Simulation summary

Crystal & Space group & Case & Theory & Remark & Result \\
\hline
AgCsS3 & C2/c & - & r²SCAN+D3(BJ) & - & hole eff. mass (directional harmonic avg.) 1.518 m0 \\
Cs3Ag2Cl3Br2 & I4/mmm & - & mTASK & - & hole eff. mass (directional harmonic avg.) 1.134 m0 \\
SrTl2O2 & R-3m & - & DFT-LDA & - & hole eff. mass (directional harmonic avg.) 0.636 m0 \\
AlTl2NaF6 & Fm-3m & - & vdW-DF3-opt2 & - & hole eff. mass (directional harmonic avg.) 1.108 m0 \\
AlIn2PAs2 & I-4m2 & - & r2SCAN meta-GGA & - & hole eff. mass (directional harmonic avg.) 0.170 m0 \\
La2Sc2N2O3 & Cm & - & r2SCAN meta-GGA & doubtful & hole eff. mass (directional harmonic avg.) 1.744 m0 \\
Mg2Ca2SiGe & Imma & - & r2SCAN meta-GGA & doubtful: the gap is so narrow that the bands may be inverted & hole eff. mass (directional harmonic avg.) 0.209 m0 \\
BiSeBr & P3m1 & - & TPSS & - & hole eff. mass (directional harmonic avg.) 1.014 m0 \\
CrSc2H6 & Fm-3m & - & r²SCAN+rVV10 & doubtful & hole eff. mass (directional harmonic avg.) 3.248 m0 \\
Zn4CdSe2Te3 & Cm & - & vdW-DF2 & - & hole eff. mass (directional harmonic avg.) 0.147 m0 \\
MnZrSrBaO6 & F-43m & - & LDA+U & not the ground state; doubtful & hole eff. mass (directional harmonic avg.) 1.165 m0 \\
Rb2LiCrI6 & P-3m1 & - & DFT (PBEsol) & - & hole eff. mass (directional harmonic avg.) 0.846 m0; elastic stiffness coefficient c11 24.23 GPa; elastic stiffness coefficient c12 8.09 GPa; elastic stiffness coefficient c13 2.03 GPa; elastic stiffness coefficient c33 18.80 GPa; elastic stiffness coefficient c44 -0.07 GPa \\
TlBeSbCl6 & P3 & ultrathin sheet, number of layers: 1 & DFT-LDA & - & hole eff. mass (directional harmonic avg.) 2.425 m0 \\
Ga2SrBaF10 & C2 & - & r2SCAN meta-GGA & doubtful & hole eff. mass (directional harmonic avg.) 8.407 m0 \\
YHSe2 & P21/m & - & HLE17 & - & hole eff. mass (directional harmonic avg.) 0.752 m0 \\
Ga2In2CdZnSe4Te4 & C2 & - & r2SCAN meta-GGA & - & hole eff. mass (directional harmonic avg.) 0.283 m0; E_mix (ref. CdInGaSe2Te2 and ZnInGaSe2Te2, both C2) 3.576 meV/atom \\
InAl3O6 & C2/m & - & r²SCAN+D3(BJ) & - & hole eff. mass (directional harmonic avg.) 2.287 m0 \\
BaVF6 & R-3m & - & r²SCAN+rVV10 & doubtful & hole eff. mass (directional harmonic avg.) 8.518 m0 \\
InAgMg2S4 & Cm & - & AM05 & doubtful & hole eff. mass (directional harmonic avg.) 0.917 m0 \\
GaInBP3 & Cm & - & MS1 & - & hole eff. mass (directional harmonic avg.) 0.268 m0 \\
PdKCsH4 & I-4m2 & - & SCAN+rVV10 & doubtful & hole eff. mass (directional harmonic avg.) 7.385 m0 \\
Rb4Mg4Bi3As & I4mm & - & DFT (PBEsol) & - & hole eff. mass (directional harmonic avg.) 0.429 m0; E_mix (ref. RbMgAs and RbMgBi, both P4/nmm) 12.35 meV/atom \\
ScOCl & Pmmn & ultrathin sheet, 2-layer stack & HISS & doubtful & hole eff. mass (directional harmonic avg.) 1.708 m0 \\
InAlMgTe4 & Ama2 & - & DFT (PBEsol) & - & hole eff. mass (directional harmonic avg.) 0.307 m0; E_mix (ref. MgAl2Te4 and MgIn2Te4, both Ama2) 4.053 meV/atom \\
Ta2AlLaO8 & P2 & - & DFT (PBEsol) & doubtful & hole eff. mass (directional harmonic avg.) 2.436 m0 \\
SrSe3 & P-421m & - & AM05 & doubtful & hole eff. mass (directional harmonic avg.) 2.365 m0 \\
Tl2HSBr & P21/m & - & r2SCAN meta-GGA & - & hole eff. mass (directional harmonic avg.) 0.827 m0 \\
Mg2GeSiN4 & Pmn21 & - & PBEsol+D3(BJ) & doubtful & hole eff. mass (directional harmonic avg.) 1.302 m0 \\
WMoCa2O8 & P2/c & - & DFT (PBEsol) & - & hole eff. mass (directional harmonic avg.) 2.125 m0 \\
AlAgSTe & Cc & - & rMS-RPBEl & doubtful & hole eff. mass (directional harmonic avg.) 0.420 m0 \\
Ag3Cs3As2 & R-3m & - & DFT (PBEsol) & - & hole eff. mass (directional harmonic avg.) 0.931 m0; Hill-averaged shear modulus G_H 8.12 GPa; Young's modulus E in the Hill approximation 21.69 GPa; elastic stiffness coefficient c11 33.56 GPa; elastic stiffness coefficient c12 11.84 GPa; elastic stiffness coefficient c13 16.94 GPa \\
Ca2KCsSb2 & P4mm & - & HSEsol & doubtful & hole eff. mass (directional harmonic avg.) 2.415 m0 \\